DFT results

Sn5Se4Te [R-3m, rhombohedral], at the lattice parameters of Pb5Se4Te | r²SCAN | softest optical mode frequency at q = 0 (negative if unstable): -81.16 cm-1
MgZn2Te3 [Pmn2_1, orthorhombic] | r²SCAN | softest optical mode frequency at q = 0 (negative if unstable): 35.30 cm-1 | lattice thermal conductivity (κxx + κyy + κzz)/3 at 300 K: 11.06 W/m·K | average κL at 300 K (isotopically pure): 11.41 W/m·K
Sc2AsN [P4/mmm, tetragonal] | GGA-PBEsol | softest optical mode frequency at q = 0 (negative if unstable): -211.9 cm-1
Ga5Sb3Te3 [Pmm2, orthorhombic] | GGA-PBEsol | softest optical mode frequency at q = 0 (negative if unstable): 27.79 cm-1
InVO4 [Cmcm], -0.75% biaxial strain in the (100) plane | GGA-PBEsol | softest optical mode frequency at q = 0 (negative if unstable): 100.9 cm-1 | ε∞ (isotropic average): 4.183 | isotropically averaged refractive index n(λ → ∞): 2.045
Cs3LuBrCl5 [P1] | PET-MAD-S 1.6 (machine-learned potential) | softest optical mode frequency at q = 0 (negative if unstable): 31.68 cm-1
Mg2Sc2Ir4B [I4/mmm, tetragonal] | GGA-PBEsol | softest optical mode frequency at q = 0 (negative if unstable): 82.90 cm-1
KClF6 [R-3, rhombohedral], +2.25% strain along [11-20], no Poisson relaxation | r2SCAN+D3(BJ) | softest optical mode frequency at q = 0 (negative if unstable): 63.46 cm-1 | ε∞ (isotropic average): 2.479 | isotropically averaged refractive index n(λ → ∞): 1.574